crystal; symmetry; method; result
K₂Cd₃Te₄; Pnma, orthorhombic; r2SCAN+rVV10; "hole mass (along a) 1.1 m_e; hole mass (along c) 1.7 m_e; hole mass (along b) 1.7 m_e"
LaGaPo₂; R3̄m, rhombohedral; r2SCAN+rVV10; "hole mass (in the ab plane) 0.21 m_e; hole mass (along c) 0.29 m_e"
Cs₂NiAtO₆; C2/m, monoclinic; r2SCAN+U; hole mass (normal to the ab plane) 8.7 m_e
LiSrVF₆; P312, trigonal; r2SCAN+U; hole mass (along c) 49 m_e
Na₅YMo₄O₁₆; I4₁/a, tetragonal; r²SCAN; "hole mass (in the ab plane) 12 m_e; hole mass (along c) 13 m_e"
SrThAs2; R-3m; r2SCAN+rVV10; "hole mass (in the ab plane) 0.47 m_e; hole mass (along c) 0.81 m_e"
Fr₂VS₂; Ibam, orthorhombic; r2SCAN+rVV10; "hole mass (along c) 2.9 m_e; hole mass (along a) 16 m_e; hole mass (along b) 24 m_e"
CsK₃Na₂As₂; P3m1, trigonal; r2SCAN+rVV10; "hole mass (in the ab plane) 3.4 m_e; hole mass (along c) 4.0 m_e"
TlTiSnCl₆; C2/c, monoclinic; r2SCAN+U+rVV10; "hole mass (at 11° from [101]) 1.9 m_e; hole mass (along b) 2.2 m_e; hole mass (at 17° from [10−1]) 4.3 m_e"
LiRhZrO4; Imma; r²SCAN; "hole mass (along a) 1.4 m_e; hole mass (along c) 1.7 m_e; hole mass (along b) 3.6 m_e"
GaNb₂F₁₁; Ibam, orthorhombic; r²SCAN; "hole mass (along c) 1.6 m_e; hole mass (along b) 4.3 m_e; hole mass (along a) 7.0 m_e"
CsNiIrBr₆; P312, trigonal; r2SCAN+U+rVV10; "hole mass (in the ab plane) 7.0 m_e; hole mass (along c) 10 m_e"
Sr₃ZnCoO₆; C2/c, monoclinic; r2SCAN+U; "hole mass (at 29° from the normal to the bc plane) 1.4 m_e; hole mass (at 29° from c) 5.5 m_e; hole mass (along b) 7.6 m_e"
Ba₂Pa₂O₇; Imma, orthorhombic; r²SCAN; "hole mass (along a) 0.91 m_e; hole mass (along b) 1.0 m_e; hole mass (along c) 1.6 m_e"
BiIn₂TaO₈; Cmmm, orthorhombic; r²SCAN; "hole mass (along a) 1.9 m_e; hole mass (along c) 2.1 m_e; hole mass (along b) 2.2 m_e"
TlAgNpSe₃; Cmcm, orthorhombic; r2SCAN+rVV10; "hole mass (along a) 1.4 m_e; hole mass (along b) 2.1 m_e; hole mass (along c) 4.1 m_e"